diffusion of the pair of substitutional Cl and a vacancy on Si sites along the (211) twin boundary in C11b WSi2 was studied in r2SCAN meta-GGA (remark: not checked against measurements), where its segregation energy relative to the same defect in bulk WSi2 (negative = favourable) equals -1.85 eV.